At the r2SCAN+rVV10 level, a surface N atom (bonded to 3 H and Si; donating 2 H bonds to N, donating an H bond to O; level with the adsorbate-free surface's top heavy atom) beside reacted acetylacetone (enol) (split into C5H7O2 (with no bond to the surface) and H (on N)) on (10-10) face of beta-Si3N4 bearing 4.5 NH2 and 4.5 NH species per square nanometre (coverage 0.76 per nm²) (remark: other products may be lower) shows a shortest bond length N-H of 1.03 Å, a longest bond length N-H of 1.05 Å, a bond length N-Si of 1.82 Å, a shortest hydrogen-bond length from H to its acceptor (donated to N) of 1.82 Å and a hydrogen-bond length from H to its acceptor (donated to O) of 1.72 Å.